Calculated properties

When phosphorus at the silicon position in beta-trisilicon tetranitride in P6_3/m, #176 (charge 0, spin 1/2, about C1 symmetry, nucleus: N with 1 P at 1.69 Å and 2 Si at 1.74 to 1.75 Å, 1.69 Å from the atom with the most spin) is calculated with DD-PBE0 on HSE06 geometries (remark: this charge is never the stable one), the isotropic hyperfine parameter A_iso of ¹⁴N is 23.4 MHz, the ¹⁴N dipolar HFCC A_dip (A∥ = A_iso + 2A_dip) is 2.77 MHz, the e²Qq/h (¹⁴N) is -3.22 MHz and the Voronoi spin population of the atom is 0.069 electrons.
We ran HSE06 hybrid DFT on boron at the silicon position in sinoite (disilicon dinitride oxide) (charge 0, spin 1/2, about C1 symmetry, nucleus: N with 1 B at 1.56 Å and 2 Si at 1.72 Å, 2.6 Å from the atom with the most spin) and found that its isotropic hyperfine parameter A_iso of ¹⁴N is 1.40 MHz, its ¹⁴N dipolar HFCC A_dip (A∥ = A_iso + 2A_dip) is 2.58 MHz, its e²Qq/h (¹⁴N) is -2.06 MHz, its quadrupole asymmetry parameter is 0.24, its Voronoi spin population of the atom is 0.046 electrons and its l = 0 projected spin population in the atom's PAW sphere is 0.001 electrons.
We ran HSE06 hybrid DFT on aluminum on the nitrogen site in w-aluminium nitride (charge +1, spin 3/2, about C3v symmetry, nucleus: N with 4 Al at 1.88 to 1.89 Å, 2.95 Å from the atom with the most spin, mean of 3 alike) and found that its isotropic hyperfine parameter A_iso of ¹⁴N is 8.81 MHz, its ¹⁴N dipolar HFCC A_dip (A∥ = A_iso + 2A_dip) is 1.46 MHz, its e²Qq/h (¹⁴N) is 0.40 MHz, its quadrupole asymmetry parameter is 0.40, its Voronoi spin population of the atom is 0.093 electrons and its l = 0 projected spin population in the atom's PAW sphere is 0.009 electrons.
When antimony at the nitrogen position in wurtzite gallium mononitride (charge +1, spin 1/2, about C1 symmetry, nucleus: N with 4 Ga at 1.91 to 1.98 Å, 3.26 Å from the atom with the most spin) is calculated with DD-PBE0 on HSE06 geometries, the isotropic hyperfine parameter A_iso of ¹⁴N is 10.2 MHz, the ¹⁴N dipolar HFCC A_dip (A∥ = A_iso + 2A_dip) is 4.61 MHz, the e²Qq/h (¹⁴N) is 0.54 MHz and the Voronoi spin population of the atom is 0.088 electrons.